amorphous InGaZnO4 (cooled at 270 K/ps), Zn atom (bonded to 4 O at 1.94 to 2.10 Å), defect-free, quenched sample 3 by HSE06 on r²SCAN geometries (remark: such values missed their lab check; a learned potential made the glass) => quadrupole coupling C_Q of ⁶⁷Zn 25.6 MHz
In-Ga-Zn oxide (amorphous, 2:1:2 metal atomic ratio), Zn atom (bonded to 4 O; 3.79 Å from the defect) at an O vacancy (charge +2; the missing O was bonded to 2 In and 2 Zn; nearest metals Zn at 1.8 Å, In at 2.3 Å, Zn at 2.9 Å, In at 2.9 Å and Zn at 3.2 Å) by DFT-r2SCAN (remark: such values missed their lab check; a learned potential made the glass) => quadrupole coupling C_Q of ⁶⁷Zn 19.2 MHz, field-gradient asymmetry η 0.82